gaseous Te(NEt2)(OH)⁺, doublet, cation of: (diethylamido)(hydroxo)tellurium by ωB97X-D3(BJ) (remark: the ion is at best metastable) -> distance between Te and N 1.957 Å, distance between Te and O 1.907 Å, N–Te–O angle 95 °